First-principles data

Calculations on NbV2O6 [Pc] with r²SCAN+U yield a largest local moment of 1.41 μ_B, a magnetization of 0.36 T and a FM stabilisation energy against the most favourable competing order of 5 meV per magnetic atom.
With r2SCAN, we obtain for BaEuF4 [R-3m] (remark: the magnetic order is undecided) a largest local moment of 6.78 μ_B, a magnetization of 0.75 T and a FM stabilisation energy against the most favourable competing order of 0.0 meV per magnetic atom.
Calculations on CuMnCrO4 [P4_122] with r²SCAN+U yield a largest local moment of 3.13 μ_B, a magnetization of 0.97 T and a FM stabilisation energy against the most favourable competing order of 23 meV per magnetic atom.
With r²SCAN+U, we obtain for Ca2VO3 [P-3m1] a largest local moment of 2.22 μ_B, a magnetization of 0.00 T and a FM stabilisation energy against the most favourable competing order of -101 meV per magnetic atom.
With r2SCAN, we obtain for TiV5Si2 [P-4m2] (remark: the magnetic order is undecided) a largest local moment of 0.28 μ_B, a magnetization of 0.24 T, an abs(P(E_F)) of 15 % and a FM stabilisation energy against the most favourable competing order of 1 meV per magnetic atom.
Calculations on SrCr2O4 [Pnma] with HSE06 yield a largest local moment of 2.45 μ_B, a magnetization of 0.00 T and a FM stabilisation energy against the most favourable competing order of -10 meV per magnetic atom.
Calculations on CaOs2O6 [P42/mnm] with r2SCAN yield a largest local moment of 0.89 μ_B, a magnetization of 0.00 T and a FM stabilisation energy against the most favourable competing order of -109 meV per magnetic atom.
With r²SCAN+U, we obtain for SrBiFeTiO6 [R3] a largest local moment of 3.94 μ_B, a magnetization of 0.00 T and a FM stabilisation energy against the most favourable competing order of -13 meV per magnetic atom.
Calculations on Pt2AlO2 [P-3m1] with r2SCAN (remark: the magnetic order is undecided) yield a largest local moment of 0.37 μ_B, a magnetization of 0.20 T, an abs(P(E_F)) of 24 % and a FM stabilisation energy against the most favourable competing order of 1 meV per magnetic atom.
Calculations on Gd2MnAl3 [P6_3/mmc] with r2SCAN yield a largest local moment of 7.44 μ_B, a magnetization of 1.13 T, an abs(P(E_F)) of 15 % and a FM stabilisation energy against the most favourable competing order of -90 meV per magnetic atom.
With r2SCAN, we obtain for Cu3NiSiS5 [P1] a largest local moment of 1.20 μ_B, a magnetization of 0.00 T, an abs(P(E_F)) of 0.00 % and a FM stabilisation energy against the most favourable competing order of -28 meV per magnetic atom.
Calculations on TiNb6V4O14 [C2/c] with r²SCAN+U yield a largest local moment of 2.22 μ_B, a magnetization of 0.00 T and a FM stabilisation energy against the most favourable competing order of -167 meV per magnetic atom.
With r²SCAN+U, we obtain for Gd3BiTi4O14 [P2_1] (remark: the magnetic order is undecided) a largest local moment of 6.86 μ_B, a magnetization of 0.00 T and a FM stabilisation energy against the most favourable competing order of -1 meV per magnetic atom.
Calculations on KMn2FeO6 [C2/m] with r²SCAN+U (remark: the magnetic order is undecided) yield a largest local moment of 3.96 μ_B, a magnetization of 0.08 T and a FM stabilisation energy against the most favourable competing order of -40 meV per magnetic atom.
With r²SCANh, we obtain for MnV4O10 [C2] a largest local moment of 3.28 μ_B, a magnetization of 0.54 T and a FM stabilisation energy against the most favourable competing order of 2 meV per magnetic atom.
Calculations on K6Ca4Mn10Sn3Sb7 [P4mm] with r2SCAN yield a largest local moment of 4.23 μ_B, a magnetization of 0.00 T, an abs(P(E_F)) of 0.00 % and a FM stabilisation energy against the most favourable competing order of -221 meV per magnetic atom.
With r²SCAN+U, we obtain for LiVO2 [C2/m] (remark: the magnetic order is undecided) a largest local moment of 1.48 μ_B and a magnetization of 0.00 T.
Calculations on Ta5Fe6GeSb4 [P1] with r2SCAN yield a largest local moment of 2.35 μ_B, a magnetization of 0.00 T and a FM stabilisation energy against the most favourable competing order of -7 meV per magnetic atom.
Calculations on PtVO4 [Pc] with r²SCAN+U yield a largest local moment of 0.83 μ_B, a magnetization of 0.00 T and a FM stabilisation energy against the most favourable competing order of -6 meV per magnetic atom.
With r2SCAN, we obtain for FePdP [P4/nmm] a largest local moment of 1.85 μ_B, a magnetization of 0.00 T, an abs(P(E_F)) of 0.00 % and a FM stabilisation energy against the most favourable competing order of -25 meV per magnetic atom.
With r2SCAN, we obtain for ReRu2Al3Ge2 [P-4n2] (remark: the magnetic order is undecided) a largest local moment of 0.29 μ_B, a magnetization of 0.08 T, an abs(P(E_F)) of 18 % and a FM stabilisation energy against the most favourable competing order of 0.0 meV per magnetic atom.
Calculations on Li6PdH8 [Fm-3m] with r2SCAN yield a largest local moment of 0.37 μ_B, a magnetization of 0.00 T, an abs(P(E_F)) of 0.00 % and a FM stabilisation energy against the most favourable competing order of -19 meV per magnetic atom.
Calculations on FeAu2AlO4 [C2/m] with r²SCAN+U yield a largest local moment of 3.97 μ_B, a magnetization of 0.00 T and a FM stabilisation energy against the most favourable competing order of -16 meV per magnetic atom.
Calculations on Cr2O4F [P4/n] with r2SCAN yield a largest local moment of 2.27 μ_B, a magnetization of 0.00 T and a FM stabilisation energy against the most favourable competing order of -29 meV per magnetic atom.
With r2SCAN, we obtain for FeCo5Ga4 [P4/mmm] a largest local moment of 3.09 μ_B, a magnetization of 0.51 T, an abs(P(E_F)) of 5 % and a FM stabilisation energy against the most favourable competing order of 118 meV per magnetic atom.
Calculations on Cr23C6-type Fe23B6 [Fm-3m] with r2SCAN yield a largest local moment of 3.08 μ_B, a magnetization of 2.21 T, an abs(P(E_F)) of 40 % and a FM stabilisation energy against the most favourable competing order of 51 meV per magnetic atom. In experiments on it, the saturation magnetisation is 1.696 T.
Calculations on Co3Pt [Pm-3m] with r2SCAN yield a largest local moment of 2.12 μ_B, a magnetization of 1.52 T, an abs(P(E_F)) of 67 % and a FM stabilisation energy against the most favourable competing order of 165 meV per magnetic atom. Experiment gives Co3Pt (phase not stated) a saturation magnetisation of 1.382 T.
Calculations on ζ-dimanganese nitride with r2SCAN yield a largest local moment of 3.20 μ_B, a magnetization of 0.00 T, an abs(P(E_F)) of 0.00 % and a FM stabilisation energy against the most favourable competing order of -184 meV per magnetic atom. Measurements on it find an ordered moment of 1.6 μB (orthorhombic, for Mn, 120 K).
Calculations on Cr3CN2 [P-62m] with r2SCAN yield a largest local moment of 0.48 μ_B, a magnetization of 0.31 T, an abs(P(E_F)) of 30 % and a FM stabilisation energy against the most favourable competing order of 5.8 meV per magnetic atom.
Calculations on PrFeOS2 [Pbcm] with r2SCAN (remark: 4f moments left out) yield a largest local moment of 3.44 μ_B, a magnetization of 0.00 T and a FM stabilisation energy against the most favourable competing order of -213 meV per magnetic atom.
With r2SCAN, we obtain for Fe2Co [P-3m1] a largest local moment of 3.02 μ_B, a magnetization of 2.48 T, an abs(P(E_F)) of 2 % and a FM stabilisation energy against the most favourable competing order of 157 meV per magnetic atom. In the lab, Fe2Co (phase not stated) shows a saturation magnetisation of 2.43 T (298 K, saturation induction, approximate composition).
With r2SCAN, we obtain for FeCoPt [I4mm] a largest local moment of 3.16 μ_B, a magnetization of 1.64 T, an abs(P(E_F)) of 58 % and a FM stabilisation energy against the most favourable competing order of 37 meV per magnetic atom.